formula, space group, case, method, result
SnSiO4, #65, "under biaxial strain of -3% in the (001) plane, other dimensions fixed", GW (G0W0@PBE), calculated smallest direct gap 5.138 eV
W2Se3Te, -, two-dimensional crystal, DFT (PBE), calculated band gap 1.40 eV